Simulation summary

At the HSE06 on r²SCAN geometries level, a Ga atom (bonded to 5 O; to 6 O without the defect; 3.97 Å from the defect) at an O vacancy (charge +2; the missing O was bonded to 1 In, 1 Ga and 1 Zn; nearest metals In at 2.1 Å, Zn at 2.2 Å, Ga at 2.4 Å, Zn at 2.9 Å and Zn at 3.0 Å) in InGaZnO₄ with an amorphous structure (remark: such values missed their lab check; a learned potential made the glass) shows a quadrupole coupling C_Q of ⁷¹Ga of 14.6 MHz.